{"compound": "BaLa₂PdO₅", "space_group": "#127", "method": "Hartree-Fock", "median energy of the optical transitions [eV]": 19.43}